DFT results

formula, symmetry, functional, electronic permittivity by r2SCAN
ilmenite-type ZnSiO3, R-3, DFT (r2SCAN), 3.54
Al1 In1 Te4 Zn1, I-4, DFT (r2SCAN), 8.16
Au1 C4 Ca1 Li1, C2, DFT (r2SCAN), 4.09
Pt6S5Br2, I-4m2, DFT (r2SCAN), 10.04
Cl6 Fr2 K1 Y1, I4/m, DFT (r2SCAN), 2.57
ordered In0.5Ga0.5Te, P-3m1, DFT (r2SCAN), 7.95
O6 Pb2 W1 Zn1, R-3, DFT (r2SCAN), 6.23
Cd1 F1 Sb1 Sr1, P4/nmm, DFT (r2SCAN), 8.09
Cs1 K1 Pt3 Se4, Fmm2, DFT (r2SCAN), 6.76
elpasolite Rb2NaAlF6, Fm-3m, DFT (r2SCAN), 2.05
Br3 Ge1 Tl1, Pm-3m, DFT (r2SCAN), 9.54
As1 Ba1 K1, P4/nmm, DFT (r2SCAN), 7.30
Au1 Lu4 Na3 O8, R-3m, DFT (r2SCAN), 3.98
ordered Ga0.8Al0.2As, I-4, DFT (r2SCAN), 10.78
Bi1 Br1 Lu4 O4, Imma, DFT (r2SCAN), 7.15
Lu2 O6 Zn1 Zr1, Cmc21, DFT (r2SCAN), 4.35
O8 Pb2 Si2 Th1, P3, DFT (r2SCAN), 3.90
Ag2 F14 Zn1 Zr2, C2/m, DFT (r2SCAN), 3.32
mixed-valence perovskite CsAuCl3, -, DFT (r2SCAN), 9.63
Hf2 Lu1 O8 Ta1, C2, DFT (r2SCAN), 4.63
Cs2PtI6, Fm-3m, DFT (r2SCAN), 5.23
KWSbO6, Ima2, DFT (r2SCAN), 3.65
CsWOF5, Imm2, DFT (r2SCAN), 1.91
CaZn2N2, P63/mmc, DFT (r2SCAN), 7.13
Li1 O2 Ta1, P63/mmc, DFT (r2SCAN), 7.30
zircon ScVO4, -, DFT (r2SCAN), 4.66
cubic CsPbCl3, Pm-3m, DFT (r2SCAN), 3.62
Cu1 Na1 S1, Pnma, DFT (r2SCAN), 4.56
MgTeO3·6H2O, R3, DFT (r2SCAN), 2.54
In1 Na5 O4, Pmmn, DFT (r2SCAN), 2.92
O6 Po1 Ra2 Ti1, Imm2, DFT (r2SCAN), 5.31
C2 Na2, I41/amd, DFT (r2SCAN), 2.14